First-principles data

HSE06 gives MgCu2GeTeSe3 (Cm) a ΔE$_{mix}$ vs. I$\bar{4}$2m MgCu$_2$GeSe$_4$ and I$\bar{4}$2m MgCu$_2$GeTe$_4$ of 10.51 meV/atom.